First-principles data

## rock-salt YP (Fm-3m)
WC results
density of states within about 0.2 eV of the Fermi level: 0.111 states/eV per atom
Drude plasma energy (mean over directions): 2.336 eV
resistivity times mean free path, ρλ (mean over directions): 61.45 10⁻¹⁶ Ω m²